Simulation summary

SrY2Sn9 [No. 123] by HISS -> mean density of states in a window of roughly ±0.4 eV centred on EF 0.394 states/eV per atom
Hf4PtAu7Al4 [F-43m], far pair by r²SCAN-L -> mean density of states in a window of roughly ±0.4 eV centred on EF 0.306 states/eV per atom